First-principles data

When the reaction [C2H5O]* + HfCl4 → Cl* + [C2H5O]HfCl3 at a full inhibitor layer of ethanol (bound by EtOH → C2H5O* + ½ H2; 5.9 per nm²), less one molecule per cell, on Mo(110) (clean surface) (1.54 nm² cell, gas at 10 Pa) is calculated with transition-state theory on optB88-vdW//r2SCAN+rVV10 (remark: not checked against measurements; from a constrained structure, not a true saddle; its electronic state is in doubt; the reference layer relaxed to a lower form; the top may be a constrained point on the way into the layer; with estimated vibrations), the log10 of the net rate per site in s⁻¹, ignoring competing reactions (150 °C) is -5.0, the log10 of the net rate per site in s⁻¹, ignoring competing reactions (250 °C) is -4.1 and the log10 of the net rate per site in s⁻¹, ignoring competing reactions (350 °C) is -3.3.
When Ru(0001) with adsorbed PH₃ is calculated with optB88-vdW//rev-vdW-DF2 (remark: the same calculation in rev-vdW-DF2 missed its lab check on binding energies; some starts fell apart, so it may be short-lived), the harmonic free energy of adsorption at 10 Pa (200 °C) is -0.47 eV, the harmonic free energy of adsorption at 10 Pa (300 °C) is -0.25 eV and the harmonic free energy of adsorption at 10 Pa (400 °C) is -0.03 eV.
We ran PBEsol ΔSCF on r2SCAN+rVV10 geometries on a surface Hf atom (bonded to 6 O, and to O of the adsorbate; 3.2 Å below the adsorbate-free surface's top heavy atom) beside intact adsorbed HCOOH on amorphous HfO2 with 6.7 OH per nm² (coverage 0.84 per nm²) (remark: its lab check passed, but had no case like this; one small patch, and a learned potential made the glass; at best metastable, as a reacted form is lower; less sure for a transition metal in a compound) and found that its core-level Hf 4f7/2 binding-energy shift (relative to the substrate's own line) is 0.38 eV.
When the hcp Ru(0001) / C11b WSi2(110) junction (listed from the bottom up, matched at 3:1 surface cells, strained by up to 2%, close-packed rows parallel) is calculated with r2SCAN (remark: an idealized interface), the interlayer spacing (between the lower Ru and the upper WSi2) is 2.16 Å, the shortest Ru-Si distance (between the lower Ru and the upper WSi2) is 2.35 Å and the shortest Ru-W distance (between the lower Ru and the upper WSi2) is 2.69 Å.
We ran ωB97M-V/SMD//B3LYP-D4 on the aqueous cleavage of the Si-N bond of Si(NH2)3-NH2 (a cluster model of silicon nitride) by HF (3 further explicit waters, etchant at 1 mol/L, associative path) (remark: this method missed its lab check) and found that its electronic energy of the reactant complex relative to the separated reactants is -62.5 kJ/mol, its electronic energy of the first transition state relative to the separated reactants (Si-F forms) is -51.9 kJ/mol, its electronic energy of the intermediate relative to the separated reactants (adduct) is -116.7 kJ/mol, its electronic energy of the second transition state relative to the separated reactants (Si-N breaks) is -83.3 kJ/mol and its electronic energy of the product complex relative to the separated reactants is -162.6 kJ/mol.
We ran PBE0-D3(BJ) on gaseous TiCl4(CO) and found that its dipole moment is 2.01 D, its HOMO energy is -9.26 eV, its calculated HOMO-LUMO gap is 5.47 eV, its zero-point energy is 34.1 kJ/mol, its standard entropy at 298 K is 418 J/(mol K) and its harmonic wavenumber of the strongest infrared band is 480 cm-1.
We ran scalar-relativistic PBE0 on an isolated neutral Ne–Ba atom pair (lowest electronic state found, head-on collision, by centre-of-mass energy) (remark: not checked against measurements; the basis may hold a barely bound electron too tightly) and found that its distance of closest approach (at 3000 eV) is 0.3398 Å.
When an O atom (bonded to 1 Ga and 2 Zn; 2.74 Å from the defect) at interstitial H (charge -1; as H on metal; nearest metals Ga at 1.6 Å, Zn at 2.0 Å, Ga at 2.6 Å, Ga at 2.9 Å and Ga at 3.0 Å) in amorphous In-Ga-Zn oxide (In:Ga:Zn = 1:3:2) is calculated with LAK on r2SCAN geometries (remark: such values missed their lab check; a learned potential made the glass; usually not the lowest form at this charge), the quadrupole coupling C_Q of ¹⁷O is 4.34 MHz.
We ran PBEsol on r2SCAN geometries on a vacant oxygen site at the stacking fault lying on the (112̄0) prism plane of hexagonal zinc oxide (ZnO) [P6₃mc] (with a shift of 1/2[1-101], charge 0) (remark: not checked against measurements) and found that its segregation energy (on the site nearest the fault plane, negative if bound) is -0.034 eV and its segregation energy (on the lowest site near the fault, negative if bound) is -0.100 eV.
When the product complex of the gas-phase reaction HfCpCl3 + Si(OCH3)(OSiH3)3 → Hf(OSi(OSiH3)3)Cl3 + cyclo[CH(CH3)CHCHCHCH] (singlet; second reactant: a molecular model of a methoxy group; surface modeled: silica) is calculated with ωB97X-D3(BJ), the Hf-C distance (bond that the reaction breaks) is 2.81 Å, the Hf-C Mayer bond order (bond that the reaction breaks) is 0.40, the C-O distance (bond that the reaction breaks) is 3.20 Å, the C-O Mayer bond order (bond that the reaction breaks) is 0.00, the Hf-O distance (bond that the reaction forms) is 1.95 Å and the Hf-O Mayer bond order (bond that the reaction forms) is 0.99.
We ran LAK + Landauer transport on the CsCl-type RuAl(110) / about 5 Å of melt-quenched TaN / CsCl-type RuAl(110) junction (the lowest in energy of 3 small samples, listed from the bottom up, close-packed rows parallel) (remark: the same calculation in r2SCAN missed its lab check on sharp joins of pure metals; a learned potential made the glass; the film has reacted with the leads) and found that its specific resistance is 4.23 fΩ m², its mean electron reflection probability is 85.2 % and its Landauer conductance per area is 0.2013 ×10¹⁵ S/m².
When the gas-phase dissociative ionization e⁻ + C5Me5 → C10H14 (SMILES C=C1C(C)=C(C)C(C)=C1C) + H⁺ + 2 e⁻ (parent molecule: pentamethylcyclopentadienyl radical) is calculated with B2GP-PLYP-D3(BJ)//ωB97X-D3(BJ) (remark: not checked against measurements), the thermochemical threshold energy at 0 K is 15.63 eV.